At the RPBE ΔSCF on r2SCAN+rVV10 geometries level, a surface W atom (bonded to O and 10 W, and to S of the adsorbate; 1.1 Å below the adsorbate-free surface's top heavy atom) beside reacted EtSH (split into C2H5S (on W) and H (on W)) on W(110)-(2×1)-O (θ = 1/2, 3-fold hollow sites) (coverage 0.88 per nm²) (remark: its lab check passed, but had no case like this; other products may be lower) shows an EB(W 4f7/2) (EF = 0, calibrated to one experimental line) of 31.55 eV and a ΔEB(W 4f7/2) relative to the substrate line of 0.16 eV.